DFT results

Al with 0.08% Y, 200 nm grains and Σ5(310) boundaries was studied in PBE, where its seg. energy equals -1.41 eV.
Within PBE, Cu with 0.067% Zr, 120 nm grains and Σ5(310) boundaries is found to have a seg. energy of -1.80 eV.
Al with 0.3% Ca, 50 nm grains and Σ5(310) boundaries was studied in PBE, where its seg. energy equals -1.51 eV.